{"compound": "NiSi2", "system": "(223) surface, fluorite structure, unreconstructed, terrace ending in a whole Si-Ni-Si layer, vicinal to (111), second lowest-energy edge termination in PBEsol at midway chemical potentials, whose least coordinated atom is Si with 5 neighbours, with 1 more Si atom per period than the crystal and its terraces would have", "method": "DFT-PBEsol", "remark": "not checked against measurements", "work function [eV]": 4.65}
{"compound": "ZrSi₂", "space_group": "Cmcm, No. 63", "system": "(110) slab, outer planes as cut: Zr/Si/Si/Si at depths of 0.0/0.5/1.2/1.6 Å, axes: 3.7 × 14.8 × 3.7 Å", "method": "RPBE//rev-vdW-DF2", "remark": "not checked against measurements", "work function [eV]": 3.06, "experiment": "ZrSi2 (Cmcm): work function = 3.9 eV (approximate mid-value of reported values)"}